DFT results

[GFN1-xTB (tight binding)] GaAl5PAs5 (P3m1), -0.75% biaxial strain in the (0001) plane: E_strain = 1.035 meV per atom, half-trace of the in-plane stress tensor (compression negative) = -1.101 GPa
[HSE06@PBE] As2Sb2STe5, 2D sheet (remark: doubtful): VBM depth below vacuum = 5.33 eV
[PBE+D3(BJ)] HfZrS4 (P-3m1), at 4 gigapascals (remark: doubtful): static relative permittivity = 33.8
[rev-vdW-DF2] MoReTe4 (P-3m1): calculated density = 8.603 g/cc, avg. NN distance rNN = 2.718 Å, a-axis lattice constant = 3.586 Å, c = 27.47 Å, average of the 3 shortest interatomic distances from the Te site = 2.719 Å
[DFT (r2SCAN)] 2H-germanium (remark: doubtful: the gap is so narrow that the bands may be crossed or inverted): computed lowest direct bandgap = 0.057 eV
[RPBE] Sr2HfSnO6 (I4/m), biaxial ε∥ = +3%, (001) plane: computed lowest direct bandgap = 3.946 eV
[DFT-PBEsol] LuSi2NbO8 (I-4m2): cell volume per atom = 10.7 Å^3/atom
[PBE+U] CoBiO4 (Imma): magnetic moment = 0.00 μ_B/atom
[DFT-PBEsol] ScGe2TaO6 (Pmm2): mh* (harmonic average over directions) = 0.638 m0
[DFT (r2SCAN)] beta-cobalt: Debye temperature (elastic) = 514.2 K; vs experimental value: Debye temperature = 410 K (cubic)
[DFT-PBEsol] BaCaHfZrO6 (F-43m) (remark: doubtful): mh* (harmonic average over directions) = 1.232 m0
[WC] ScAlN2 (R3m), biaxial ε∥ = +1.5%, (10-10) plane (remark: doubtful): mh* (harmonic average over directions) = 2.181 m0
[HSE06@PBE] CdHgZn2S4 (P3m1), lattice parameters set to MgHgZn2S4 values: computed lowest direct bandgap = 1.656 eV
[DFT (r2SCAN)] VNbO4 (Cmmm), biaxial ε∥ = +3.6%, (001) plane: computed band-gap energy = 0.00 eV
[DFT (LDA)] Si6CGe5 (P3m1), biaxial ε∥ = -3%, (0001) plane: DOS within ~0.4 eV of EF = 0.103 states/eV per atom
[PET-OMat-S (machine-learned potential)] V3InO6 (R3): isotropic shear modulus μ (Hill approximation) = 66.25 GPa, isotropic Young's modulus in the Voigt–Reuss–Hill (VRH) scheme = 177.7 GPa, elastic tensor component C11 = 289.3 GPa, elastic tensor component C12 = 166.4 GPa, elastic tensor component C13 = 131.4 GPa, elastic tensor component C33 = 250.9 GPa